crystal; space group; system; functional; remark; result
baddeleyite-type HfO2; -; W_Hf-Lu_Hf, lowest-energy configuration for each charge state; DD-r2SCAN; not checked against measurements; "transition level above valence band (0/-1) 4.05 eV; pressure coefficient of the transition level's height above the valence band (0/-1) 21 meV/GPa; pressure coefficient of the transition level's depth below the conduction band (0/-1) -13 meV/GPa"
α-cristobalite SiO2 (101) with silanol number α_OH = 4.9 nm⁻² (single silanols); -; "C atom (in C8H21HfN2S; bonded to 2 H, N and C; one of 4 alike) of the adsorbed product of the step O-Hf(NEt2)3* + H2S → O-Hf(NEt2)2(SH)* + HNEt2 (earlier: Hf(NEt2)4 binds at O-H and loses NEt2 as HNEt2), surface coverage 0.61 nm⁻²"; PBEsol ΔSCF on r2SCAN+rVV10 geometries; "its lab check passed, but had no case like this; the product may have lower forms"; core-level C 1s binding energy (from the vacuum level of the adsorbate-free surface, calibrated to one measured line) 290.51 eV
C; Fd-3m; Pt_C, net spin moment: 0 μB for charge 0, 1 μB for charge -1, metastable defect configuration for charge -1; DFT (r2SCAN); "the spin is unsure; such values missed their lab check"; "relaxation energy (charge 0, from the geometry of charge -1) 0.15 eV; Huang Rhys factor (charge 0, from the geometry of charge -1) 3.9; effective phonon energy (charge 0, along the 0/-1 configuration coordinate) 38 meV; relaxation energy (charge -1, from the geometry of charge 0) 0.13 eV; Huang Rhys factor (charge -1, from the geometry of charge 0) 3.6; effective phonon energy (charge -1, along the 0/-1 configuration coordinate) 36 meV"
2H-MoS2; P63/mmc; C on S's site next to Cl on S's site, 2H polytype, at the measured lattice, charge -1, atom: C with 3 Mo at 1.99 to 2.00 Å, part of the defect; PBEsol ΔSCF on r2SCAN geometries; such values missed their lab check; core-level C 1s binding-energy shift (relative to C on S's site at charge -2) 0.55 eV
adsorbed Pd cluster of size n = 3 on Ir(111); -; lowest total energy among the structures sampled, no cluster-surface reaction; r2SCAN+rVV10; "this method missed its lab check; this method wrongly makes the bulk metal magnetic"; energy per atom relative to the bulk metal 0.25 eV
pristine Cu(100); -; ordered monolayer of the carboxylic acid C7H5F9O2 (R-COOH → RCOO* + ½ H2, R = 1H,1H,2H,2H-perfluorohexyl), coverage 3.16 molecules nm⁻², 1 per surface cell; optB88-vdW on rev-vdW-DF2 geometries; "not checked against measurements; noisy by about 0.05 eV"; work function of the uncoated surface 4.87 eV
F-terminated Ge(100)-(2×1) (one F per dimer atom); -; "etch step (*Ge)2GeF2 + HCl(g) → (*Ge)GeClF2 + *GeH (HCl breaking the Ge-Ge back bond; once the site has reacted with 1 F2), 1.28 nm² supercell"; transition-state theory on rev-vdW-DF2//r2SCAN+rVV10; r2SCAN+rVV10 missed its lab check on barriers; "log10 of the rate of crossing the barrier in s⁻¹ (from the gas at 1 Torr, per free site, 25 °C) -16.9; log10 of the rate of crossing the barrier in s⁻¹ (from the gas at 1 Torr, per free site, 250 °C) -8.5; log10 of the rate of crossing the barrier in s⁻¹ (from the gas at 1 Torr, per free site, 600 °C) -4.0; log10 of the rate constant of crossing the barrier in s⁻¹ (from the adsorbed state, 25 °C) -10.5; log10 of the rate constant of crossing the barrier in s⁻¹ (from the adsorbed state, 250 °C) -0.6"
single interstitial Ca atom in a-Al3O3N; -; E_F = (E_VBM + E_CBM)/2; r2SCAN+rVV10 on r2SCAN geometries; "not checked against measurements; a learned potential made the glass"; most stable charge state 2 e
anatase TiO2; I41/amd; vanadium-on-titanium substitution, charge 0, spin 1/2, about Cs symmetry, nucleus: Ti with 6 O at 1.90 to 1.99 Å, 3.01 Å from the atom with the most spin, mean of 2 alike; r2SCAN on HSE06 geometries; "hardly checked against measurements for such a metal; in a test radical the isotropic part was over 25% off the all-electron value"; "isotropic ⁴⁷Ti hyperfine coupling a -5.03 MHz; axial ⁴⁷Ti hyperfine coupling b (A∥ = a + 2b) -0.30 MHz"
W diffusion along the Σ7 (21-30)[0001] symmetric tilt grain boundary in hcp Ru; -; -; DFT-PBEsol; the same calculation in r2SCAN missed its lab check; "activation energy including any defect formation (along [0001]) 2.89 eV; activation energy including any defect formation (along [4-510]) 3.97 eV"
amorphous Ga2O3; -; reaction Ga-O + NH3 → Ga-NH2 + H-O of one molecule with one Ga-O bond, at one 1.84 Å bond picked as typical, with the attacked Ga bonded to 4 O, and the leaving O to 3 Ga at angles of 114° and 114° to the bond; transition-state theory on r2SCAN+rVV10; "not checked against measurements; a learned potential made the glass; other bonds change too; the search is unsure in glasses with a metal; includes the molecule's move from another atom, where it may react more easily; the attacked bond doesn't fully break; no tunnelling or back reaction"; "log10 of the rate constant in s⁻¹ (once the molecule is beside the bond, 400 °C) -2.3; log10 of the rate constant in s⁻¹ (once the molecule is beside the bond, 900 °C) 4.4"
amorphous SrTiO3; -; reaction Sr-O + HF → Sr-F + H-O of one molecule with one Sr-O bond, at one 2.55 Å bond picked for a low transition state, with the attacked Sr bonded to 6 O, and the leaving O to 1 Ti and 3 Sr at angles of 93°, 100° and 143° to the bond; PBE0-D3(BJ) on r2SCAN+rVV10 geometries; a learned potential made the glass; calculated gap of the cell at Γ (before the molecule comes) 5.50 eV
chlorine-terminated Ge(110) surface; -; neutral Sn atom on Ge's site, surface cell area 1.36 nm²; ωB97M-V//r2SCAN+rVV10; "r2SCAN+rVV10 missed its lab check; includes the strain of a crowded layer"; "segregation energy from the sixth atomic layer to the top atomic layer (negative if favourable) -0.06 eV; segregation energy from the sixth atomic layer to the second atomic layer (negative if favourable) -0.03 eV; segregation energy from the sixth atomic layer to the third atomic layer (negative if favourable) -0.04 eV; segregation energy from the sixth atomic layer to the fourth atomic layer (negative if favourable) -0.03 eV"
cubic In2O3; -; Mo_In-Al_In, charge +3, C1 symmetry, local vibrational mode: the 2nd highest of 3 found about its light atoms, mostly of atoms other than the defect's Al, in a phonon gap; HSE06 at r2SCAN's lattice; "its lab check passed, but had no case like this; the structure may be metastable in r2SCAN; further local modes may be missing"; harmonic wavenumber 278 cm-1
cubic Y2O3; -; Cu_Y, charge -1, spin 1/2, on the Y site with 6 O at a mean 2.28 Å, about C1 symmetry, nucleus: O with 1 Cu at 2.05 Å and 3 Y at 2.24 to 2.33 Å, 2.05 Å from the atom with the most spin; r2SCAN on HSE06 geometries; in a test radical the isotropic part was over 25% off the all-electron value; "isotropic ¹⁷O hyperfine coupling a -22.1 MHz; axial ¹⁷O hyperfine coupling b (A∥ = a + 2b) -9.71 MHz"
amorphous InGaZnO4 cooled from the melt at 3 K/ps; -; "O vacancy holding one H (charge 0; as H on metal; the missing O was bonded to 3 Ga; nearest metals Ga at 1.7 Å, Ga at 1.9 Å, Ga at 2.2 Å, Ga at 3.0 Å and Zn at 3.4 Å)"; hybrid DFT (HSE06); "not checked against measurements; a learned potential made the glass"; energy relative to the mean of the two neighbouring charge states (positive if this form is never stable) 1.47 eV